First-principles data

When a surface O atom (bonded to Si, and to Ga of the adsorbate; 0.3 Å below the adsorbate-free surface's top heavy atom) beside the adsorbed product of the step O-H* + GaMe3 → O-GaMe2* + CH4 on OH-terminated α-cristobalite SiO2(101) bearing 4.9 single Si–OH groups per square nanometer (at a coverage of 0.61/nm²) is calculated with r2SCAN+rVV10 (remark: the product may have lower forms), the interatomic distance between bonded O and Si atoms is 1.59 Å and the d(O–Ga_ads) is 1.87 Å.